Computed values

Task: estimate the r2SCAN ΔSCF result for a nearest-neighbor Zn_{Ga}–O_{As} pair in zinc-blende gallium arsenide (charge 0, atom: As with 1 Zn at 2.38 Å and 3 Ga at 2.43 to 2.45 Å, 2.4 Å from the defect) (remark: such values missed their lab check; one k-point can split like atoms by about 0.3 eV).
Answer: As 3d core-level shift (CLS) referenced to the ideal bulk crystal -0.22 eV, As 3d BE shift due to initial-state effects, relative to the perfect lattice -0.25 eV and final-state contribution to the As 3d core-level shift relative to the perfect crystal 0.03 eV

Task: estimate the PBEsol ΔSCF on r2SCAN geometries result for S_{As} in zinc-blende aluminum arsenide (charge +1, atom: As with 4 Al at 2.44 to 2.48 Å, 4.0 Å from the defect) (remark: such values missed their lab check; one k-point can split like atoms by about 0.3 eV).
Answer: As 3d core-level shift (CLS) referenced to the ideal bulk crystal 0.34 eV

Task: estimate the HSE06 ΔSCF on r2SCAN geometries result for a nearest-neighbor Si_{B}–Si_{B} pair in cubic boron arsenide (charge 0, atom: As with 2 B at 1.99 Å and 2 Si at 2.27 to 2.28 Å, 2.3 Å from the defect) (remark: such values missed their lab check; one k-point can split like atoms by about 0.3 eV).
Answer: As 3d core-level shift (CLS) referenced to the ideal bulk crystal -0.61 eV

Q: What does PBEsol ΔSCF on r2SCAN geometries give for Pt_{Ga} in CuAu-I ordered InGaAs2 (space group No. 115) (In and Ga in alternate (001) planes (the real alloy is mostly random), charge -1, atom: As with 1 Ga at 2.43 Å, 1 Pt at 2.43 Å and 2 In at 2.64 Å, 2.4 Å from the defect) (remark: such values missed their lab check; one k-point can split like atoms by about 0.3 eV)?
A: The As 3d core-level shift (CLS) referenced to the ideal bulk crystal is -0.24 eV.